First-principles data

[DFT (LDA)] HfPtS₂Se₂, sheet (remark: doubtful): conduction band minimum below the vacuum level = 5.4 eV
[DFT-PBE] InTe, sheet, fixed InSe cell: conduction band minimum below the vacuum level = 3.8 eV
[DFT-PBEsol] GeS, sheet (remark: doubtful: it relaxed to a cell whose proportions differ from the given one's by over 8%): conduction band minimum below the vacuum level = 3.4 eV
[DFT-PBE] PbO, sheet: conduction band minimum below the vacuum level = 2.0 eV
[DFT-r2SCAN] GaTe, sheet, +2.4% in-plane biaxial strain: conduction band minimum below the vacuum level = 3.8 eV
[LAK] ordered In₀.₅Ga₀.₅Se, sheet, +0.75% in-plane biaxial strain (remark: doubtful): conduction band minimum below the vacuum level = 4.5 eV
[DFT-r2SCAN] SnSe, sheet, +3% biaxial strain in its plane (remark: doubtful: it relaxed to a cell whose proportions differ from the given one's by over 8%): conduction band minimum below the vacuum level = 3.3 eV
[AM05] MoTe2, sheet: conduction band minimum below the vacuum level = 3.6 eV
[DFT-PBEsol] AsSbSTe₂, sheet (remark: doubtful: the k-points may have missed a band edge, or a crossing of bands): conduction band minimum below the vacuum level = 4.9 eV
[DFT-PBE] ordered W₀.₅Mo₀.₅S₂, sheet, -0.75% in-plane biaxial strain: conduction band minimum below the vacuum level = 4.0 eV
[DFT-PBEsol] CdBi2Te4, sheet, on the lattice of MnBi2Te4: conduction band minimum below the vacuum level = 4.4 eV
[DFT (LDA)] GeSb₂SeTe₃, sheet, +2.4% in-plane uniaxial strain perpendicular to the shortest lattice vector (remark: doubtful): conduction band minimum below the vacuum level = 5.3 eV
[WC] ordered ZrS₀.₂₅Se₁.₇₅, sheet, +3% in-plane biaxial strain: conduction band minimum below the vacuum level = 5.1 eV
[DFT-HSE06] ordered Hf₀.₅Zr₀.₅Se₂, sheet: conduction band minimum below the vacuum level = 4.9 eV
[DFT-PBE] ordered PbSnI₃.₅Br₀.₅, sheet (remark: doubtful): conduction band minimum below the vacuum level = 4.0 eV
[DFT-PBE] BiSbSeTe₂, sheet (remark: doubtful): conduction band minimum below the vacuum level = 4.6 eV
[DFT-PBEsol] BiSbTe₃, sheet, ε_yy = +1.5%, other strain components zero, y in-plane and ⊥ shortest lattice vector: conduction band minimum below the vacuum level = 4.5 eV
[DFT-PBE] Hf₂TiSnS₈, sheet, +0.5% in-plane uniaxial strain perpendicular to the shortest lattice vector: conduction band minimum below the vacuum level = 5.7 eV
[DFT-PBE] HfS₂, sheet: conduction band minimum below the vacuum level = 5.1 eV
[DFT-HSE06] Sb₂S₃, sheet, -0.5% in-plane biaxial strain: conduction band minimum below the vacuum level = 4.8 eV
[HSE06@PBE] WSSe, sheet, +1% uniaxial strain along a shortest lattice vector: conduction band minimum below the vacuum level = 3.5 eV
[DFT (LDA)] InSe, sheet: conduction band minimum below the vacuum level = 4.9 eV
[DFT-PBE] SnSSe, sheet (remark: doubtful): conduction band minimum below the vacuum level = 5.4 eV
[HSE06@PBE] Sb₃BiSe₂Te₄, sheet: conduction band minimum below the vacuum level = 4.3 eV
[PW91] WS₂, sheet, fixed WSe₂ cell: conduction band minimum below the vacuum level = 4.7 eV
[HSE06@PBE] ZrPtS₂Se₂, sheet, +1.6% in-plane biaxial strain (remark: doubtful): conduction band minimum below the vacuum level = 5.0 eV
[optB86b-vdW] Mo2SSe3, sheet, +0.8% biaxial strain in its plane (remark: doubtful): conduction band minimum below the vacuum level = 4.5 eV
[DFT-r2SCAN] HfSnSSe₃, sheet: conduction band minimum below the vacuum level = 6.1 eV
[DFT-PBE] Ga₆Te₃Se₂S, sheet, uniaxial strain ε_xx = +1.5%, x ∥ shortest lattice vector (remark: doubtful): conduction band minimum below the vacuum level = 4.5 eV
[DFT-PBE] TiS₂, sheet: conduction band minimum below the vacuum level = 5.7 eV
[vdW-DF] SnBiSbTe₄, sheet: conduction band minimum below the vacuum level = 4.3 eV
[DFT-PBE] YCl₃, sheet, -0.75% in-plane biaxial strain: conduction band minimum below the vacuum level = 3.3 eV